Calculated properties

Within DD-RSH-CAM, Gd_Al in luzonite Ga₀.₇₅Al₀.₂₅As (ordered phase of the alloy) is found to have a distance between Gd and its nearest neighbor As in the 0 charge state of 2.73 Å and an off-center displacement of Gd (charge state 0) of 0.05 Å.